First-principles data

| crystal | case | theory | remark | result |
|---|---|---|---|---|
| HF₂⁻-mediated Sc–N bond scission in the ScN model cluster ScF₂(H₂O)-NHSc(OH)₂(H₂O) in water | 3 added explicit waters, c(etchant) = 1 mol/L, via initial addition of the new group to the metal | ωB97M-V/SMD//B3LYP-D4 | this method missed its lab check; includes the metal's uptake of water; the metal may hold too few waters; forms with a further bridge, which can be much lower, were left out | Gibbs free energy of the reactant complex relative to the separated reactants at 25 °C -87.3 kJ mol⁻¹; G(TS1) − G(separated reactants) for Sc–F formation at 25 °C -64.5 kJ mol⁻¹; ΔG(INT1) at 25 °C relative to separated reactants (scissile bond intact, incoming non-water ligand coordinated to the metal) -125.1 kJ mol⁻¹; Gibbs free energy of TS2 (Sc–F bond formation) relative to the separated reactants at 25 °C -97.4 kJ mol⁻¹; ΔG(IM2) relative to isolated reactants (bond unbroken, new metal-bound group other than H₂O, T = 25 °C) -146.0 kJ mol⁻¹; G_rel of the 3rd TS (Sc–N bond scission with H transfer, T = 25 °C, zero at isolated reactants) -98.6 kJ mol⁻¹ |
| cleavage of the Si–O bond in the Ga silicate model cluster SiF₃-OGa(OH)₂(H₂O) by aqueous H₃PO₄ | 3 extra explicit H2O, [etchant] = 1 M, associative pathway | ωB97M-V/SMD//B3LYP-D4 | this method missed its lab check; includes the metal's uptake of water; the metal may hold too few waters; forms with a further bridge, which can be much lower, were left out | Gibbs free energy of the reactant complex relative to the separated reactants at 25 °C -25.7 kJ mol⁻¹; G(TS1) − G(separated reactants) for Si–O formation at 25 °C 6.9 kJ mol⁻¹; relative free energy ΔG of the adduct IM1 at 25 °C (separated reactants taken as zero) -13.8 kJ mol⁻¹; ΔG(separated reactants → TS2) at 25 °C with 2 H transfers in TS2 10.3 kJ mol⁻¹; relative free energy at 25 °C of the adduct formed as the second intermediate, with the sum of the isolated reactants set to zero -9.1 kJ mol⁻¹; Gibbs free energy of TS3 (Si-O bond formation) relative to the separated reactants at 25 °C 10.1 kJ mol⁻¹ |
| the aqueous cleavage of the B-O bond of B(OH)2-OSi(OH)3 (a cluster model of borosilicate glass) by H3PO4 | no further explicit waters, etchant at 1 mol/L, associative path | ωB97M-V/C-PCM//B3LYP-D4 | this method missed its lab check | Gibbs free energy of the reactant complex relative to the separated reactants at 25 °C 1.8 kJ mol⁻¹; G_rel of the B–O bond-forming, H-transfer transition state TS1 (25 °C, zero at separated reactants) 49.7 kJ mol⁻¹; Gibbs free energy change for forming the intermediate adduct from the separated reactants at 25 °C 47.4 kJ mol⁻¹; free energy of the second transition state (B–O bond breaking) relative to the isolated reactants at 25 °C 50.2 kJ mol⁻¹; Gibbs free energy change from the separated reactants to the product complex at 25 °C 18.4 kJ mol⁻¹ |
| the aqueous cleavage of the Si-N bond of SiF3-N(SiH3)2 (a cluster model of silicon nitride) by HF2⁻ | 6 further explicit waters, etchant at 1 mol/L, associative path | ωB97M-V/C-PCM//B3LYP-D4 | this method missed its lab check | Gibbs free energy of the reactant complex relative to the separated reactants at 25 °C 37.3 kJ mol⁻¹; relative free energy ΔG of the adduct IM1 at 25 °C (separated reactants taken as zero) -19.5 kJ mol⁻¹; Gibbs free energy of TS2 (Si–F bond formation with H transfer) relative to the separated reactants at 25 °C 14.4 kJ mol⁻¹; relative free energy at 25 °C of the adduct formed as the second intermediate, with the sum of the isolated reactants set to zero -13.7 kJ mol⁻¹; Gibbs free energy change at 25 °C from the separated reactants to the third transition state (2 H transfers) 3.9 kJ mol⁻¹; Gibbs free energy change for forming the third intermediate (adduct) from the isolated reactants at 25 °C -63.3 kJ mol⁻¹ |
| H₃PO₄-facilitated splitting of the Si–N linkage of Si(OH)₂F-NHSiH₃ (a molecular model of silicon nitride) by water in aqueous media | 3 extra explicit H2O, [etchant] = 1 M, associative pathway | LC-ωPBE-D3(BJ)/SMD//B3LYP-D4 | this method missed its lab check | Gibbs free energy of the reactant complex relative to the separated reactants at 25 °C 12.6 kJ mol⁻¹ |
| H₃O⁺-assisted Si–C bond cleavage by HF in the low-k organosilicate cluster model Si(OH)₂F-CH₃ in aqueous solution | reactants plus 3 explicit H2O, preformed etchant complex conc. 1 M, associative mechanism | PBE0-D3(BJ)/SMD//B3LYP-D4 | this method missed its lab check | Gibbs free energy of the reactant complex relative to the separated reactants at 25 °C 20.4 kJ mol⁻¹; G_rel of the Si–F bond-forming, H-transfer transition state TS1 (25 °C, zero at separated reactants) 61.7 kJ mol⁻¹; Gibbs free energy change for forming the intermediate adduct from the separated reactants at 25 °C 45.2 kJ mol⁻¹; relative free energy of TS2 at 25 °C (Si-C cleavage and H transfer, separated reactants taken as zero) 149.6 kJ mol⁻¹; Gibbs free energy change from the separated reactants to the product complex at 25 °C -69.8 kJ mol⁻¹ |
| breaking of the Si-N bond by OH⁻(aq) in SiN_x modeled as the cluster SiF₃-N(SiH₃)₂ | with 1 more explicit water and 1 M etchant, adduct-forming associative path | DLPNO-CCSD(T)/CBS//B3LYP-D4 plus ωB97M-V/SMD solvation | this method missed its lab check; with so few waters the separated reactants lie too high, so the etchant seems too reactive | Gibbs free energy of the reactant complex relative to the separated reactants at 25 °C 30.6 kJ mol⁻¹; Gibbs free energy change for forming the intermediate adduct from the separated reactants at 25 °C -103.9 kJ mol⁻¹; relative Gibbs energy of TS2 at 25 °C (Si-N cleavage and 2 H transfers, separated reactants set to zero) -6.7 kJ mol⁻¹; Gibbs free energy change from the separated reactants to the product complex at 25 °C -121.2 kJ mol⁻¹ |
| aqueous-phase Ge-O bond scission by H₃PO₄ in the SiGe oxide model cluster Ge(OH)₃-OSiH₃ | without additional explicit water molecules, etchant 1 mol L⁻¹, associative route | ωB97M-V/SMD//B3LYP-D4 | this method missed its lab check | Gibbs free energy of the reactant complex relative to the separated reactants at 25 °C 14.4 kJ mol⁻¹; G_rel of the Ge–O bond-forming, H-transfer transition state TS1 (25 °C, zero at separated reactants) 44.2 kJ mol⁻¹; Gibbs free energy change for forming the intermediate adduct from the separated reactants at 25 °C 29.5 kJ mol⁻¹; free energy of the second transition state (Ge–O bond breaking) relative to the isolated reactants at 25 °C 36.1 kJ mol⁻¹; Gibbs free energy change from the separated reactants to the product complex at 25 °C 19.2 kJ mol⁻¹ |